{"compound": "Pb2Sn2Te3Se", "space_group": "Cm, no. 8", "method": "r2SCAN+rVV10", "remark": "doubtful: the cell and its end members may not have kept one structure", "energy of mixing from PbSnSe2 and PbSnTe2 in the P21/m structure [meV/atom]": 35.40}